rev-vdW-DF2 gives the reaction CH3CH2CH3* → CH3CH2CH2* + H* on Al-terminated θ-CuAl2(001) (remark: this method missed its lab check) an activation barrier from the adsorbed reactant of 1.41 eV and an energy of the transition state relative to the gas-phase reactant of 1.13 eV.

r2SCAN + T-matrix and Boltzmann transport predicts that the H_P defect in cubic indium monophosphide (space group F-43m) (1×10²⁰ cm⁻³ neutral defects, hydrogen relaxed off-site into a vacancy–interstitial-like configuration) (remark: this method missed its lab check) has a mean phonon-defect scattering rate (0.5 THz) of 0.16 ns⁻¹, a mean phonon-defect scattering rate (1 THz) of 4.7 ns⁻¹, a mean phonon-defect scattering rate (1.5 THz) of 76 ns⁻¹, a mean phonon-defect scattering rate (2 THz) of 59 ns⁻¹ and a mean phonon-defect scattering rate (3 THz) of 70 ns⁻¹.